Calculated properties

Ba2ZnBi2 (Ibam), interstitial Ba, in the growth that favours it most by r²SCAN+rVV10 with HSE06 band edges => formation energy ΔE_f with the Fermi level at the center of the bandgap 2.89 eV